Pd6AlSn (Amm2) was studied in DFT (r2SCAN), where its atomic volume equals 15.3 Å3/atom. Within DFT-PBEsol, Ir2Si (I4/mmm) (on the lattice of Pt2Si) is found to have a DOS within ~0.2 eV of E_F of 0.836 states/eV per atom, an average v_F of 6.419 10⁵ m/s, a Voigt–Reuss–Hill shear modulus of 57.15 GPa, a Hill-averaged Young's modulus of 158.0 GPa, a second-order elastic constant C11 of 312.3 GPa and a second-order elastic constant C12 of 279.4 GPa. Within DFT (LDA), RbSrSb (P6_3/mmc) is found to have a Voigt–Reuss–Hill shear modulus of 21.67 GPa, a Hill-averaged Young's modulus of 52.77 GPa, a second-order elastic constant C11 of 62.84 GPa, a second-order elastic constant C12 of 22.52 GPa and a second-order elastic constant C13 of 16.18 GPa. Within PET-OMAD-S (machine-learned potential), Ruddlesden-Popper Ca3Ti2O7 (+1.5% biaxial strain in the (001) plane) is found to have an atomic volume of 11.9 Å3/atom. Within DFT-PBEsol, AlLiF6 (Fm-3m) (remark: doubtful: a missing or small moment may come from starting with too little spin, or none) is found to have an enthalpy of formation of -2.31 eV per atom. Within rVV10, TiFe4Ir (F-43m) (-1.2% uniaxial strain along [001]) is found to have an atomic volume of 12.6 Å3/atom. Within LAK, Ba2CoZnO2S2 (P3m1) (+3.6% biaxial strain in the (0001) plane, other dimensions held) is found to have a total magnetic moment per atom of 0.38 μB/atom. SrPdCuGe2 (I-4m2) was studied in MACE-MPA-0 (machine-learned potential), where its bulk modulus B equals 68 GPa.